First-principles data

reaction Hdmap* → dmap* + H* on Ni(111), Hdmap: 1-dimethylamino-2-propanol, dmap: 1-dimethylamino-2-propoxide / RPBE//rev-vdW-DF2 (remark: not checked against measurements) / ΔE_rxn (species adsorbed separately): -0.43 eV
HCOOH* → CHOH* + O* on EtCp-precovered Ru(0001) (1.9 EtCp/nm²), in-plane cell area 1.59 nm² / r2SCAN+rVV10//rev-vdW-DF2 (remark: not checked against measurements; an adsorbed state may be short-lived) / ΔE_rxn (species adsorbed separately): -0.65 eV
Si(100)-(2×1), with one F on each dimer atom, etch step (*Si)2(*SiF)Si• + BCl3(g) → (*Si)2(*SiF)SiCl + BCl2(g) (the dangling bond taking Cl from BCl3), 1.18 nm² cell / r2SCAN+rVV10 (remark: not checked against measurements) / E_rxn, isolated reactants to isolated products: 0.89 eV
Rh(CH₂CHCH₂)(CO)₂* → Rh(CO)₂* + CH₂CHCH₂* on Si-terminated RhSi(011) (MnP type, lattice parameters b < a < c) / optB88-vdW//rev-vdW-DF2 (remark: this method puts whole depositions too far uphill) / ΔE_rxn (species adsorbed separately): -0.54 eV